Q: What does r²SCAN+U give for V<sub>2</sub>Si<sub>2</sub>O<sub>7</sub> (P-1)?
A: The shear modulus is 80 GPa and the Young's modulus is 209 GPa.

Q: What does r²SCAN+rVV10 give for WTeSe (C2/m)?
A: The shear modulus is 25 GPa and the Young's modulus is 63 GPa.

Task: estimate the r²SCAN result for GaZnPS (R3m).
Answer: shear modulus 47 GPa and Young's modulus 118 GPa

Task: estimate the r²SCAN+U result for Fe<sub>2</sub>LiNaSi<sub>4</sub>O<sub>12</sub> (C2).
Answer: shear modulus 68 GPa and Young's modulus 172 GPa

Q: What does r²SCAN give for Al<sub>2</sub>Si<sub>2</sub>O<sub>7</sub> (C2/c)?
A: The shear modulus is 88 GPa and the Young's modulus is 220 GPa.

Q: What does r²SCAN+U+rVV10 give for kusachiite (CuBi<sub>2</sub>O<sub>4</sub>)?
A: The shear modulus is 29 GPa and the Young's modulus is 76 GPa.

Q: What does r²SCAN+U give for CrAlCa<sub>2</sub>O<sub>5</sub> (Ima2)?
A: The shear modulus is 83 GPa and the Young's modulus is 210 GPa.

Q: What does r²SCAN give for LiNa<sub>2</sub> (P4/nmm)?
A: The shear modulus is 4 GPa and the Young's modulus is 9 GPa.

Q: What does r²SCAN+rVV10 give for Ti<sub>2</sub>HfN<sub>4</sub> (Cmcm)?
A: The shear modulus is 173 GPa and the Young's modulus is 429 GPa.

Q: What does r²SCAN+rVV10 give for SnNiTm (Pnma)?
A: The shear modulus is 48.6 GPa and the Young's modulus is 127 GPa.

Q: What does r²SCAN+rVV10 give for AgIrS<sub>2</sub>O<sub>8</sub> (C2/m)?
A: The shear modulus is 27 GPa and the Young's modulus is 72 GPa.

Q: What does r²SCAN+rVV10 give for BaPbMnS4 (Fdd2)?
A: The shear modulus is 16 GPa and the Young's modulus is 41 GPa.